r2SCAN+rVV10 predicts that the etch step *Hf + *OH + HF(g) + HF(g) → *Hf-F + HF(g) + H2O(g) (HF turning OH into H2O, with a second HF as the proton's relay) on hydroxylated monoclinic HfO2(-111), with 2.3 terminal OH, 2.3 bridging OH and 2.3 H2O per nm² (1.31 nm² cell) (remark: the saddle covers only a later part of the step) has a Hf-F separation at the saddle point (bond formed in the reaction) of 2.08 Å, a F-H separation at the saddle point (bond formed in the reaction) of 1.00 Å, an O-H separation at the saddle point (bond formed in the reaction) of 0.97 Å, a F-H interatomic distance at the saddle point, shorter of two bonds the reaction breaks of 1.34 Å, a F-H distance at the transition state, a bond that the reaction breaks, longer of two of 2.23 Å and an O-Hf separation at the saddle point (bond broken in the reaction) of 2.27 Å.